Calculated properties

Formula & Case & Theory & Remark & Result \\
\hline
H-covered Ge(110) & reaction BH3(g) + H* → BH2* + H2(g) (exchange with a surface group; the two bonds swap partners) at a surface Ge atom, 1.36 nm² cell & r2SCAN+rVV10 & - & d_B-Ge (new bond, final state) 2.12 Å \\
adsorbate-free Si$_{0.75}$Ge$_{0.25}$(001)-(2×1) with its in-plane lattice constrained to that of Si (−1.0%) & reaction BH3(g) → BH2* + H* (dissociative adsorption) at the two atoms of one dimer (bare Ge and bare Ge), periodic surface cell, 2.36 nm² & r2SCAN+rVV10 & one random arrangement of the alloy & d_B-Ge (new bond, final state) 1.97 Å; d_H-Ge (new bond, final state) 1.54 Å \\